DFT results

Calculations on Ag2Cu4Pt (Imm2) with DFT-r2SCAN yield a ρ_calc of 11.44 g/cm^3, an average nearest-neighbour interatomic distance of 2.578 angstrom, an a-axis lattice constant of 2.762 angstrom, a lattice constant b of 3.602 angstrom and an average distance from the Pt site to its 12 nearest neighbors of 2.733 angstrom.

With HSE12s, we obtain for Co2BeSi (P4/mmm) a bulk elastic modulus of 255 GPa.

With DFT-PBEsol, we obtain for MnPd (P4/mmm) (+1% biaxial strain in the (001) plane) (remark: not the ground state) a total magnetic moment per atom of 2.19 Bohr magnetons per atom.

With DFT-r2SCAN, we obtain for GaRu (Immm) a ρ_calc of 9.958 g/cm^3, an average nearest-neighbour interatomic distance of 2.515 angstrom, an a-axis lattice constant of 2.861 angstrom, a lattice constant b of 5.068 angstrom, a c lattice constant of 7.856 angstrom and a mean first-shell distance ⟨R⟩ for the Ga site of 2.510 angstrom.

With PET-MAD-S 1.6 (machine-learned potential), we obtain for ordered In0.625Ga0.375P0.5As0.5 (R3m) an average volume per atom of 25.0 Å^3/atom.

With HSE12s, we obtain for GaRu2Mn (R-3m) (+0.75% biaxial strain in the (10-10) plane) a density of electronic states g(E) within roughly 0.4 eV on either side of the Fermi level of 0.468 states/eV per atom and a maximum spin magnetic moment on a single atom of 4.091 μB.

Calculations on Zn2Cu2Mg3P4 (P-3m1) (-2.4% uniaxial strain along [11-20], other dimensions held) with AM05 yield a calculated E_gap of 0.00 eV.

With DFT-PBEsol, we obtain for Sn2InCu6 (C2/m) (on the lattice of Au6InSn2) a density of electronic states g(E) within roughly 0.2 eV on either side of the Fermi level of 0.416 states/eV per atom.

With DFT-r2SCAN, we obtain for H4NiO2F2 (C2/m) a calculated E_gap of 3.02 eV.

Calculations on ordered Cd0.2Mg0.8S0.6Te0.4 (Imm2) with r2SCANh yield a calculated E_gap of 2.51 eV.

With MACE-MPA-0 (machine-learned potential), we obtain for AlGa2Mn5 (I4/mmm) (remark: not the ground state) a formation energy of -0.14 eV per atom.

With N12, we obtain for Sn3In3Au4 (P2/c) a density of electronic states g(E) within roughly 0.4 eV on either side of the Fermi level of 0.403 states/eV per atom.